Simulation summary

harmonic transition-state theory on optB88-vdW//rev-vdW-DF2 predicts that the reaction Rh(MeCp)(chd)* → Rh(cyclo[C(CH2)CHCHCHCH])(chd)* + H* on Rh(211) (chd: 1,3-cyclohexadiene) (remark: the same calculation in rev-vdW-DF2 missed its lab check on barriers; an adsorbate's ring lies on the surface, and has nearly left its metal) has a 200 °C forward rate constant, log10(k/s⁻¹) of 8.1, a 300 °C forward rate constant, log10(k/s⁻¹) of 8.9 and a 400 °C forward rate constant, log10(k/s⁻¹) of 9.5. harmonic transition-state theory on r2SCAN+rVV10//rev-vdW-DF2 gives the reaction CHCHCHC* → CCHCHC* + H* on Al/Ru-terminated RuAl(110) (remark: the same calculation in rev-vdW-DF2 missed its lab check on barriers; the slab's lower magnetic state isn't used) a 200 °C forward rate constant, log10(k/s⁻¹) of 11.4, a 300 °C forward rate constant, log10(k/s⁻¹) of 11.7, a 400 °C forward rate constant, log10(k/s⁻¹) of 11.9 and a log10 of the reverse rate coefficient in s⁻¹ per surface site at 300 °C, for unit coverages of the reacting species of 6.7. harmonic transition-state theory on RPBE//rev-vdW-DF2 predicts that Cl abstraction from adsorbed AlCpCl2, giving adsorbed AlCpCl and adsorbed Cl, on Al/Rh-terminated RhAl(110) (remark: an adsorbate's ring lies on the surface, and has nearly left its metal) has a 200 °C forward rate constant, log10(k/s⁻¹) of 9.3, a 300 °C forward rate constant, log10(k/s⁻¹) of 9.8, a 400 °C forward rate constant, log10(k/s⁻¹) of 10.2 and a log10 of the reverse rate coefficient in s⁻¹ per surface site at 300 °C, for unit coverages of the reacting species of 9.0. harmonic transition-state theory on RPBE//rev-vdW-DF2 gives loss of one I atom from adsorbed SiBrI to the surface, forming SiBr* and I*, on Si-terminated TiSi2 (C54) (111) (remark: no saddle, as the path falls straight to the products) a 200 °C forward rate constant, log10(k/s⁻¹) of 9.0, a 300 °C forward rate constant, log10(k/s⁻¹) of 9.6, a 400 °C forward rate constant, log10(k/s⁻¹) of 10.1 and a log10 of the reverse rate coefficient in s⁻¹ per surface site at 300 °C, for unit coverages of the reacting species of 9.1.